Computed values

When an O atom (bonded to 2 Ga and 1 Zn; 3.87 Å from the defect) at an O vacancy holding one H (charge -1; as H on metal; the missing O was bonded to 1 Ga and 2 Zn; nearest metals Zn at 1.6 Å, Ga at 1.7 Å, Zn at 2.1 Å, Zn at 2.8 Å and Zn at 3.7 Å) in low-density a-InGaZnO4 (ρ = 5.24 g/cm³) is calculated with r2SCAN meta-GGA (remark: such values missed their lab check; a learned potential made the glass; it may ionize in a larger cell; metals trap two of the electrons, and in HSE06 such forms are almost never as stable as charge +1), the electric quadrupole coupling constant C_Q of the O-17 nucleus is -4.78 MHz and the electric field gradient asymmetry parameter is 0.74.